{"compound": "monoclinic NbHf₅C₆", "space_group": "C2/m, monoclinic", "system": "(010) surface plane, t_film = 14.7 Å", "method": "GGA-PBE", "E_vac − EF [eV]": 3.37}
{"compound": "trigonal NbNBr", "space_group": "P3m1, trigonal", "system": "two-dimensional structure, N = 3 layers", "method": "DFT-LDA", "remark": "doubtful", "E_vac − EF [eV]": 4.97}
{"compound": "rhombohedral ZrHfC₂", "space_group": "R3̄m, rhombohedral", "system": "(101̄0) surface plane, t_film = 4.8 Å", "method": "GGA-PBE", "E_vac − EF [eV]": 3.88}
{"compound": "HfNbS4", "space_group": "P2/m", "system": "sheet, 2 layers", "method": "rev-vdW-DF2", "E_vac − EF [eV]": 5.70}
{"compound": "trigonal titanium disulfide (TiS₂)", "space_group": "P3̄m1, trigonal", "system": "two-dimensional structure, N = 2 layers", "method": "DFT-LDA", "E_vac − EF [eV]": 5.97}
{"compound": "rhombohedral CuCoSi₄", "space_group": "R3̄m, rhombohedral", "system": "(112̄0) surface plane, t_film = 5.8 Å", "method": "r²SCAN", "E_vac − EF [eV]": 5.03}
{"compound": "orthorhombic titanium monoselenide (TiSe)", "space_group": "Pnma, orthorhombic", "system": "(001) surface plane, t_film = 12.3 Å", "method": "GGA-PBE", "E_vac − EF [eV]": 3.96}
{"compound": "monoclinic Pt₂GeSi", "space_group": "P2₁/m, monoclinic", "system": "(010) surface plane, t_film = 3.7 Å", "method": "DFT-LDA", "E_vac − EF [eV]": 5.05}